Computed values

According to B3LYP-D4/C-PCM with no outer waters, the aqueous [Mo(HPO4)(H2O)5]⁺ ion (octahedral, quartet, ligand bound by 1 phosphoryl O, protonated at phosphoryl O; ligand, in any protonation state: phosphate) has a bond length from Mo to the ligand's phosphoryl O of 2.043 Å, a shortest bond length from Mo to water of 2.140 Å and a longest bond length from Mo to water of 2.184 Å.